Calculated properties

- GaO6Pd3 (space group Cmmm, #65): r2SCAN theoretical electronic band gap 0.00 eV
- IrNa4O4 (space group I4/m, #87): HSE06 theoretical electronic band gap 2.39 eV
- OSi2Sr2Y2 (space group I4/mmm, #139): HSE06 theoretical electronic band gap 0.00 eV
- Br6CdCrCs2 (space group I4/mmm, #139): HSE06 theoretical electronic band gap 1.79 eV
- ErCmS3 (space group Cmcm, #63): HSE06 (remark: 4f levels left out) theoretical electronic band gap 1.61 eV
- Er2O4SeSi (space group Pbcm, #57): HSE06 (remark: 4f levels left out) theoretical electronic band gap 3.72 eV
- CaO6SiTe (space group P312, #149): GW (G₀W₀@r²SCAN) theoretical electronic band gap 6.60 eV
- Rb2CuTaS4 (space group Fddd): HSE06 theoretical electronic band gap 3.42 eV
- Al2Pt9Sc (space group P4/mmm, #123): r2SCAN theoretical electronic band gap 0.00 eV
- n = 3 Ruddlesden-Popper Ca4O10Ti3: HSE06 theoretical electronic band gap 4.03 eV
- YWO4 (space group Cmmm): GW (G₀W₀@r²SCAN) theoretical electronic band gap 1.92 eV
- MnPd8Zn2 (space group Immm, #71): r2SCAN theoretical electronic band gap 0.00 eV